When a (010) slab of Ti2CN (C2/m) (film thickness 4.5 Å) is calculated with r2SCAN meta-GGA, the vacuum work function is 3.72 eV.
When a (10-10) slab of RbC8 (P6/mmm) (film thickness 8.6 Å) is calculated with DFT-LDA, the vacuum work function is 2.83 eV.